{"formula": "CaIrSn", "sg": "P4/nmm", "case": "at p = 3 GPa", "xc": "AM05", "calculated band gap Eg [eV]": 0.00}
{"formula": "C4O6", "sg": "P21/c", "xc": "HSE06+D3(BJ)", "ΔHf [eV per atom]": -0.73}
{"formula": "Cu3AuN", "sg": "Pm-3m", "xc": "DFT (PBEsol)", "K0 [GPa]": 177}
{"formula": "TaMnIrAl", "sg": "F-43m", "case": "-0.75% [111] uniaxial strain", "xc": "PBEsol+DMFT", "largest paramagnetic-state d-shell local moment at long times [μ_B]": 0.079, "max. d-shell μ_inst [μ_B]": 1.700}
{"formula": "Mg2LaBiO6", "sg": "R-3", "xc": "DFT (PBEsol)", "softest optical mode frequency at q = 0 (negative if unstable) [1/cm]": 92.04, "average ε∞": 4.596, "n∞ (orientational average)": 2.144, "birefringence Δn (ne − no)": 0.118}
{"formula": "CaZnO2", "sg": "Cmcm", "xc": "rigid-ion Morse (force field)", "softest optical mode frequency at q = 0 (negative if unstable) [1/cm]": -73.02}
{"formula": "MoPt", "sg": "Pmma", "xc": "DFT (PBEsol)", "softest optical mode frequency at q = 0 (negative if unstable) [1/cm]": 97.37}
{"formula": "orthorhombic potassium cyanide", "sg": "Pmmn", "lab value": "KCN (cubic, Fm-3m): refractive index = 1.41 (at 589 nm)", "xc": "r2SCAN meta-GGA", "average ε∞": 2.026, "n∞ (orientational average)": 1.423}